Compound & Case & Functional & Remark & Core-level O 1s binding energy (from the vacuum level of the adsorbate-free surface, calibrated to one measured line) [eV] & Core-level O 1s binding-energy shift (relative to the substrate's own line) [eV] \\
\hline
aminated monoclinic HfO2(001), with 3.8 bridging NH2 and 3.8 bridging OH per nm² & surface O atom (bonded to Hf, and to C of the adsorbate; accepting an H bond from O; 0.6 Å above the adsorbate-free surface's top heavy atom) beside reacted hexafluorobutadiene (split into C4F5 (on O) and F (on Hf)), coverage 0.95 per nm² & HSE06 ΔSCF on r2SCAN+rVV10 geometries & its lab check passed, but had no case like this; the surface is metastable, as it has a lower form; other products may be lower & 535.63 & 0.93 \\